Within r²SCAN, tetragonal Al2Ni9W (space group No. 123) is found to have an interband part of Im ε(ω) at a photon energy of 0.5 eV of 42, an interband part of Im ε(ω) at a photon energy of 0.75 eV of 51, an interband part of Im ε(ω) at a photon energy of 1 eV of 56, an interband part of Im ε(ω) at a photon energy of 1.25 eV of 69, an interband part of Im ε(ω) at a photon energy of 1.5 eV of 50 and an interband part of Im ε(ω) at a photon energy of 2 eV of 32.
orthorhombic La4PTe3 (space group No. 65) was studied in r2SCAN+rVV10, where its interband part of Im ε(ω) at a photon energy of 3 eV equals 4.3 and its interband part of Im ε(ω) at a photon energy of 5 eV equals 9.5.
cubic CuPtHfSc (space group No. 216) was studied in r²SCAN, where its interband part of Im ε(ω) at a photon energy of 3 eV equals 5.6 and its interband part of Im ε(ω) at a photon energy of 5 eV equals 11.
Within r²SCAN, tetragonal AuSc3C (space group No. 140) is found to have an interband part of Im ε(ω) at a photon energy of 0.5 eV of 47, an interband part of Im ε(ω) at a photon energy of 0.75 eV of 20, an interband part of Im ε(ω) at a photon energy of 1 eV of 16, an interband part of Im ε(ω) at a photon energy of 1.25 eV of 10, an interband part of Im ε(ω) at a photon energy of 1.5 eV of 10 and an interband part of Im ε(ω) at a photon energy of 2 eV of 11.
tetragonal AlNi4Ca2P3 (space group No. 115) was studied in r²SCAN, where its interband part of Im ε(ω) at a photon energy of 0.5 eV equals 42, its interband part of Im ε(ω) at a photon energy of 0.75 eV equals 29, its interband part of Im ε(ω) at a photon energy of 1 eV equals 22, its interband part of Im ε(ω) at a photon energy of 1.25 eV equals 18, its interband part of Im ε(ω) at a photon energy of 1.5 eV equals 14 and its interband part of Im ε(ω) at a photon energy of 2 eV equals 10.
hexagonal Al3CoHf2 (space group No. 194) was studied in r²SCAN, where its interband part of Im ε(ω) at a photon energy of 3 eV equals 15 and its interband part of Im ε(ω) at a photon energy of 5 eV equals 9.0.
Within r²SCAN, orthorhombic Cu5Mg7Ca (space group No. 44) is found to have an interband part of Im ε(ω) at a photon energy of 3 eV of 6.9 and an interband part of Im ε(ω) at a photon energy of 5 eV of 2.7.
Within r²SCAN, tetragonal RhCaAs (space group No. 109) is found to have an interband part of Im ε(ω) at a photon energy of 0.5 eV of 48, an interband part of Im ε(ω) at a photon energy of 0.75 eV of 22, an interband part of Im ε(ω) at a photon energy of 1 eV of 27, an interband part of Im ε(ω) at a photon energy of 1.25 eV of 27, an interband part of Im ε(ω) at a photon energy of 1.5 eV of 20 and an interband part of Im ε(ω) at a photon energy of 2 eV of 14.
cubic Zn3NaRb4F12 (space group No. 229) was studied in r²SCAN, where its interband part of Im ε(ω) at a photon energy of 0.5 eV equals 1.0, its interband part of Im ε(ω) at a photon energy of 0.75 eV equals 0.18, its interband part of Im ε(ω) at a photon energy of 1 eV equals 0.15, its interband part of Im ε(ω) at a photon energy of 1.25 eV equals 0.63, its interband part of Im ε(ω) at a photon energy of 1.5 eV equals 0.42 and its interband part of Im ε(ω) at a photon energy of 2 eV equals 0.16.
hexagonal In6Pt4Ca (space group No. 187) was studied in r²SCAN, where its interband part of Im ε(ω) at a photon energy of 0.5 eV equals 99, its interband part of Im ε(ω) at a photon energy of 0.75 eV equals 67, its interband part of Im ε(ω) at a photon energy of 1 eV equals 40, its interband part of Im ε(ω) at a photon energy of 1.25 eV equals 41, its interband part of Im ε(ω) at a photon energy of 1.5 eV equals 21 and its interband part of Im ε(ω) at a photon energy of 2 eV equals 14.
Within r²SCAN, hexagonal ZnMgTh (space group No. 189) is found to have an interband part of Im ε(ω) at a photon energy of 3 eV of 8.1 and an interband part of Im ε(ω) at a photon energy of 5 eV of 4.2.
C14 Mg2Y (space group No. 194) was studied in r²SCAN, where its interband part of Im ε(ω) at a photon energy of 3 eV equals 9.7 and its interband part of Im ε(ω) at a photon energy of 5 eV equals 6.2.
Within r²SCAN, Zr2IrZn16 (space group R3m) is found to have an interband part of Im ε(ω) at a photon energy of 3 eV of 21 and an interband part of Im ε(ω) at a photon energy of 5 eV of 9.8.
hexagonal Ti3C2P (space group No. 194) was studied in r²SCAN, where its interband part of Im ε(ω) at a photon energy of 3 eV equals 14 and its interband part of Im ε(ω) at a photon energy of 5 eV equals 11.
rhombohedral Cr2CAs (space group No. 166) was studied in r²SCAN, where its interband part of Im ε(ω) at a photon energy of 3 eV equals 16 and its interband part of Im ε(ω) at a photon energy of 5 eV equals 12.
tetragonal Ga3CuSr (space group No. 107) was studied in r²SCAN, where its interband part of Im ε(ω) at a photon energy of 0.5 eV equals 26, its interband part of Im ε(ω) at a photon energy of 0.75 eV equals 22, its interband part of Im ε(ω) at a photon energy of 1 eV equals 23, its interband part of Im ε(ω) at a photon energy of 1.25 eV equals 22, its interband part of Im ε(ω) at a photon energy of 1.5 eV equals 26 and its interband part of Im ε(ω) at a photon energy of 2 eV equals 15.
rhombohedral Ga2Zn2Au2Ca (space group No. 166) was studied in r²SCAN, where its interband part of Im ε(ω) at a photon energy of 3 eV equals 9.9 and its interband part of Im ε(ω) at a photon energy of 5 eV equals 4.9.
Within r²SCAN, RuIr2 (space group Immm) is found to have an interband part of Im ε(ω) at a photon energy of 0.5 eV of 99, an interband part of Im ε(ω) at a photon energy of 0.75 eV of 54, an interband part of Im ε(ω) at a photon energy of 1 eV of 52, an interband part of Im ε(ω) at a photon energy of 1.25 eV of 46, an interband part of Im ε(ω) at a photon energy of 1.5 eV of 45 and an interband part of Im ε(ω) at a photon energy of 2 eV of 41.
Within r²SCAN, EuFeOSe (space group P4/nmm) is found to have an interband part of Im ε(ω) at a photon energy of 0.5 eV of 7.9, an interband part of Im ε(ω) at a photon energy of 0.75 eV of 7.7, an interband part of Im ε(ω) at a photon energy of 1 eV of 3.6, an interband part of Im ε(ω) at a photon energy of 1.25 eV of 3.1, an interband part of Im ε(ω) at a photon energy of 1.5 eV of 2.3 and an interband part of Im ε(ω) at a photon energy of 2 eV of 8.3.
Within r²SCAN, hexagonal NbUB4 (space group No. 191) is found to have an interband part of Im ε(ω) at a photon energy of 0.5 eV of 89, an interband part of Im ε(ω) at a photon energy of 0.75 eV of 61, an interband part of Im ε(ω) at a photon energy of 1 eV of 50, an interband part of Im ε(ω) at a photon energy of 1.25 eV of 37, an interband part of Im ε(ω) at a photon energy of 1.5 eV of 32 and an interband part of Im ε(ω) at a photon energy of 2 eV of 27.
ThFe5 (space group P6/mmm) was studied in r²SCAN, where its interband part of Im ε(ω) at a photon energy of 3 eV equals 16 and its interband part of Im ε(ω) at a photon energy of 5 eV equals 8.6.
Within r²SCAN, monoclinic AgPtMg (space group No. 12) is found to have an interband part of Im ε(ω) at a photon energy of 3 eV of 7.6 and an interband part of Im ε(ω) at a photon energy of 5 eV of 4.8.
Within r²SCAN, HfTaSnC (space group P-3m1) is found to have an interband part of Im ε(ω) at a photon energy of 0.5 eV of 44, an interband part of Im ε(ω) at a photon energy of 0.75 eV of 38, an interband part of Im ε(ω) at a photon energy of 1 eV of 34, an interband part of Im ε(ω) at a photon energy of 1.25 eV of 26, an interband part of Im ε(ω) at a photon energy of 1.5 eV of 24 and an interband part of Im ε(ω) at a photon energy of 2 eV of 16.
Within r²SCAN, orthorhombic Zn2PdCaGe (space group No. 44) is found to have an interband part of Im ε(ω) at a photon energy of 3 eV of 7.5 and an interband part of Im ε(ω) at a photon energy of 5 eV of 6.4.
hexagonal YCaS2 (space group No. 194) was studied in r²SCAN, where its interband part of Im ε(ω) at a photon energy of 0.5 eV equals 18, its interband part of Im ε(ω) at a photon energy of 0.75 eV equals 14, its interband part of Im ε(ω) at a photon energy of 1 eV equals 4.5, its interband part of Im ε(ω) at a photon energy of 1.25 eV equals 2.7, its interband part of Im ε(ω) at a photon energy of 1.5 eV equals 2.3 and its interband part of Im ε(ω) at a photon energy of 2 eV equals 2.0.
orthorhombic ZnPdLaCa (space group No. 38) was studied in r²SCAN, where its interband part of Im ε(ω) at a photon energy of 0.5 eV equals 95, its interband part of Im ε(ω) at a photon energy of 0.75 eV equals 71, its interband part of Im ε(ω) at a photon energy of 1 eV equals 40, its interband part of Im ε(ω) at a photon energy of 1.25 eV equals 26, its interband part of Im ε(ω) at a photon energy of 1.5 eV equals 18 and its interband part of Im ε(ω) at a photon energy of 2 eV equals 12.
Within r²SCAN, orthorhombic In4Pt4Y3 (space group No. 71) is found to have an interband part of Im ε(ω) at a photon energy of 0.5 eV of 77, an interband part of Im ε(ω) at a photon energy of 0.75 eV of 64, an interband part of Im ε(ω) at a photon energy of 1 eV of 36, an interband part of Im ε(ω) at a photon energy of 1.25 eV of 28, an interband part of Im ε(ω) at a photon energy of 1.5 eV of 24 and an interband part of Im ε(ω) at a photon energy of 2 eV of 13.
Within r²SCAN, orthorhombic NiCo (space group No. 59) is found to have an interband part of Im ε(ω) at a photon energy of 3 eV of 13 and an interband part of Im ε(ω) at a photon energy of 5 eV of 4.2.
orthorhombic Ir6Ti5Sc (space group No. 71) was studied in r²SCAN, where its interband part of Im ε(ω) at a photon energy of 3 eV equals 23 and its interband part of Im ε(ω) at a photon energy of 5 eV equals 14.
Within r²SCAN, Mg5Pt6Zn (space group Cmmm) is found to have an interband part of Im ε(ω) at a photon energy of 0.5 eV of 17, an interband part of Im ε(ω) at a photon energy of 0.75 eV of 11, an interband part of Im ε(ω) at a photon energy of 1 eV of 15, an interband part of Im ε(ω) at a photon energy of 1.25 eV of 20, an interband part of Im ε(ω) at a photon energy of 1.5 eV of 21 and an interband part of Im ε(ω) at a photon energy of 2 eV of 16.
Within r²SCAN, orthorhombic Al4PtIrCa2 (space group No. 38) is found to have an interband part of Im ε(ω) at a photon energy of 0.5 eV of 52, an interband part of Im ε(ω) at a photon energy of 0.75 eV of 37, an interband part of Im ε(ω) at a photon energy of 1 eV of 24, an interband part of Im ε(ω) at a photon energy of 1.25 eV of 21, an interband part of Im ε(ω) at a photon energy of 1.5 eV of 21 and an interband part of Im ε(ω) at a photon energy of 2 eV of 8.2.
orthorhombic SnAlMg6 (space group No. 38) was studied in r²SCAN, where its interband part of Im ε(ω) at a photon energy of 0.5 eV equals 139, its interband part of Im ε(ω) at a photon energy of 0.75 eV equals 106, its interband part of Im ε(ω) at a photon energy of 1 eV equals 80, its interband part of Im ε(ω) at a photon energy of 1.25 eV equals 59, its interband part of Im ε(ω) at a photon energy of 1.5 eV equals 41 and its interband part of Im ε(ω) at a photon energy of 2 eV equals 19.